| formula | system | theory | remark | log10 of the equilibrium fractional coverage of the molecular (non-dissociated) precursor state at 250 °C, ignoring its reactions |
|---|---|---|---|---|
| wz-CoO(0001) with 5.7 bridging OH nm⁻², as a model of the native oxide on cobalt | tetrakis(dimethylamido)hafnium adsorbed on a full inhibitor layer of acetic acid (bound by AcOH + OH* → C2H3O2* + H2O; 5.7 per nm²), 1.40 nm² cell, gas at 10 Pa | transition-state theory on rev-vdW-DF2//r2SCAN+rVV10 | not checked against measurements; this method nearly closes the oxide's gap; with estimated vibrations | -12.2 |